Simulation summary

Task: estimate the r2SCAN result for Nb2Co (I4/mcm).
Answer: nearest neighbours (Co–Co) 2.50 Å and nearest neighbours (Nb–Co) 2.60 Å

Q: What does r2SCAN give for AlMg2Ca3 (P4/mmm, No. 123)?
A: The nearest neighbours (Ca–Al) is 3.25 Å and the nearest neighbours (Ca–Mg) is 3.42 Å.

Task: estimate the r2SCAN result for Al2Au2CaBa (P-3m1, No. 164).
Answer: nearest neighbours (Au–Al) 2.65 Å, nearest neighbours (Ca–Al) 3.11 Å and nearest neighbours (Ba–Au) 3.66 Å

Task: estimate the r2SCAN+U result for KPuF4 (P4/mmm).
Answer: nearest neighbours (Pu–F) 2.40 Å and nearest neighbours (K–F) 2.67 Å